Calculated properties

SrHfAu2 (space group P4/mmm), on the lattice of SrHfPd2 | WC (remark: doubtful) | mean Fermi velocity ⟨vF⟩ 3.881 10⁵ m/s
TaNi2Ag (space group P4/mmm), on the lattice of VNi2Ag | r2SCAN+rVV10 (remark: doubtful) | mean Fermi velocity ⟨vF⟩ 4.365 10⁵ m/s
TiPd (space group P4/nmm) | PBEsol | mean Fermi velocity ⟨vF⟩ 2.681 10⁵ m/s | Drude plasma energy ħω_p averaged over directions 4.354 eV | basal-plane Drude plasma energy ħω_p 4.753 eV | intraband plasma energy for polarisation parallel to the c axis 3.420 eV | mean ρ0 × λ over crystal directions 10.21 10⁻¹⁶ Ω m² | basal-plane ρλ 8.633 10⁻¹⁶ Ω m²
SnTe (space group #131), with the lattice vectors of PtTe | r2SCAN | mean Fermi velocity ⟨vF⟩ 7.621 10⁵ m/s | Drude plasma energy ħω_p averaged over directions 5.578 eV | basal-plane Drude plasma energy ħω_p 5.381 eV | intraband plasma energy for polarisation parallel to the c axis 5.952 eV | mean ρ0 × λ over crystal directions 13.82 10⁻¹⁶ Ω m² | basal-plane ρλ 14.88 10⁻¹⁶ Ω m²
La2RhPd (space group P4/mmm) | LDA (remark: doubtful) | mean Fermi velocity ⟨vF⟩ 4.829 10⁵ m/s
NiAs-type ScTe, [11-20] axis strained by +3%, remaining dimensions unchanged | r2SCAN (remark: doubtful) | mean Fermi velocity ⟨vF⟩ 2.802 10⁵ m/s
GaNiY2 (space group #123) | r2SCAN (remark: doubtful) | mean Fermi velocity ⟨vF⟩ 4.170 10⁵ m/s
PtW (space group #51), with the lattice vectors of VPt | r2SCAN | mean Fermi velocity ⟨vF⟩ 4.477 10⁵ m/s
SnIn (space group #123) | WC (remark: doubtful) | mean Fermi velocity ⟨vF⟩ 10.19 10⁵ m/s
Mg2CuSn (space group P4/mmm), on the lattice of Mg2AuSn | r2SCAN+SOC (remark: doubtful) | mean Fermi velocity ⟨vF⟩ 10.34 10⁵ m/s
AuNbZr2 (space group #123) | r2SCAN (remark: doubtful) | mean Fermi velocity ⟨vF⟩ 3.927 10⁵ m/s
Sn2YLa (space group #123) | LDA (remark: doubtful) | mean Fermi velocity ⟨vF⟩ 2.912 10⁵ m/s